* amorphous InGaZnO4 (cooled at 270 K/ps), O atom (bonded to 1 In, 1 Ga and 1 Zn; 3.59 Å from the defect) at interstitial H (charge +1; as a hydroxyl; nearest metals Ga at 2.3 Å, Zn at 2.5 Å, Zn at 2.6 Å, Ga at 2.6 Å and Zn at 2.8 Å): DFT-r2SCAN (remark: such values missed their lab check; a learned potential made the glass; includes a lasting rearrangement of the glass) quadrupole coupling C_Q of ¹⁷O 5.00 MHz, field-gradient asymmetry η 0.53